Simulation summary

Formula  Symmetry  Method  Remark  Excess enthalpy over a mechanical mixture of P-4m2 Y2CoNi3Ge4 and P-4m2 Y2CoNi3Si4 [meV atom⁻¹]
Y2CoNi3Si2Ge2  I212121, orthorhombic  optPBE-vdW  doubtful: it includes the strain energy of another functional's geometry  5.424